Calculated properties

r2SCAN+rVV10 predicts that SiTe4 [P-4] has a net spin moment of 0.00 Bohr magnetons per atom.
DFT (r2SCAN) gives Re3Mo4W5C12 [Amm2] a cell volume per atom of 10.3 A^3/atom.
r2SCAN+U gives CoFe3Rh8O16 [Cm] an E_f of -1.07 eV atom⁻¹.
r2SCAN+rVV10 predicts that PbSr3SeS3 [P4/mmm] has a bulk modulus B0 of 54 GPa.
DFT (r2SCAN) predicts that the (111) surface of LaOSe [Cmce] has a γ_surf of 0.71 J/m².
r2SCAN+rVV10 gives HfSnO3 [R-3] a net spin moment of 0.00 Bohr magnetons per atom.
hybrid DFT (HSE06) gives Bi11La13O24Se12 [Amm2] a bandgap calculated with spin–orbit coupling (SOC) of 2.53 eV, a calculated density of 7.74 g/cm3 and a signed distance to the hull of all other phases (positive above) of 2 meV/atom.
r2SCAN+U gives langbeinite-type Tl2Ni2S3O12 an E_f of -1.50 eV atom⁻¹.